## trigonal ZrSnS4 (space group P3m1), nitrogen substitutional on sulfur (site 3 of 8), site fraction 1/24
PBE+D3(BJ) results
substitutional energy: 3.0 eV

## rhombohedral SnHfGe2 (space group R3m), gallium substitutional on hafnium, site fraction 1/7
PBE results
substitutional energy: -0.3 eV

## orthorhombic tungsten(VI) oxide (WO3) (space group Cmcm), vanadium substitutional on tungsten, site fraction 1/8
r2SCAN results
remark: doubtful: it includes the strain energy of another functional's geometry
substitutional energy: 2.0 eV

## cubic nickel diselenide (NiSe2) (space group Pa-3), sulfur substitutional on selenium, site fraction 1/16
PBEsol results
substitutional energy: 0.0 eV

## trigonal HfSSe (space group P3m1), antimony substitutional on sulfur (site 3 of 3), site fraction 1/12
PBE+D3(BJ) results
substitutional energy: 3.3 eV

## trigonal ZrSn3Se8 (space group P-3m1), sulfur substitutional on selenium (next to 3 Sn), site fraction 1/24
PBE+D3(BJ) results
substitutional energy: -0.2 eV

## β-Si3N4 (space group P63/m), O substituting for N (site 2 of 2), 1 in 24
SevenNet-0 (machine-learned potential) results
substitutional energy: -1.5 eV

## monoclinic PtPdGeSi (space group P21/m), gallium substitutional on germanium, site fraction 1/8
PET-MAD-S 1.6 (machine-learned potential) results
substitutional energy: -0.7 eV

## trigonal Si2CGe (space group P3m1), arsenic substitutional on carbon (site 2 of 2), site fraction 1/8
r2SCAN results
substitutional energy: -0.4 eV

## trigonal Ga3AlSb4 (space group P3m1), arsenic substitutional on antimony (site 1 of 4), site fraction 1/16
MACE-MPA-0 (machine-learned potential) results
substitutional energy: -0.2 eV

## TiNb2N3 (space group P21/m), V substituting for Ti, 1 in 4
r2SCAN results
substitutional energy: 1.3 eV

## monoclinic TiSnS4 (space group P2/m), niobium substitutional on titanium, site fraction 1/4
PBE+D3(BJ) results
substitutional energy: 0.7 eV

## 2H-tungsten diselenide (space group P63/mmc), sulfur substitutional on selenium, site fraction 1/16
PBE+D3(BJ) results
substitutional energy: -0.6 eV

## trigonal HfTiS2Se2 (space group P3m1), tellurium substitutional on sulfur (next to 3 Hf), site fraction 1/8
PET-MAD-S 1.6 (machine-learned potential) results
remark: doubtful: it includes the strain energy of another functional's geometry
substitutional energy: 1.4 eV

## Sn3SSe5 (space group P3m1), I substituting for S, 1 in 4
PBE+D3(BJ) results
remark: doubtful
substitutional energy: 0.0 eV

## trigonal GeSi2C2Sn (space group P3m1), phosphorus substitutional on carbon (next to 4 Si), site fraction 1/8
PET-OMat-S (machine-learned potential) results
substitutional energy: -1.2 eV